First-principles data

Si(100)-(2×1):Cl with one Cl per dimer atom versus amorphous SiO2 with 4.1 OH nm⁻², initial uptake of B2H6 with no inhibitor, precursor at 10 Pa
functional: transition-state theory on r2SCAN+rVV10 (no better than guessing on published processes)
remark: this method missed its lab check on sticking probabilities; first steps on ideal surfaces, not a film's selectivity; one patch of a glass that a learned potential made; the limits are for a further step that takes 1 s or no time; the slab has a lower form; this approach missed its lab check on selectivity
lower bound for the base-10 logarithm of the ratio of uptake rates on Cl-passivated Si versus SiO2 at 400 °C: -15.0
lower bound for the base-10 logarithm of the ratio of uptake rates on Cl-passivated Si versus SiO2 at 500 °C: -14.7
lower bound for the base-10 logarithm of the ratio of uptake rates on Cl-passivated Si versus SiO2 at 600 °C: -14.6
upper bound on log₁₀[r_uptake(Cl-terminated Si)/r_uptake(SiO2)] at T = 400 °C: -8.0
upper bound on log₁₀[r_uptake(Cl-terminated Si)/r_uptake(SiO2)] at T = 500 °C: -6.9
upper bound on log₁₀[r_uptake(Cl-terminated Si)/r_uptake(SiO2)] at T = 600 °C: -6.0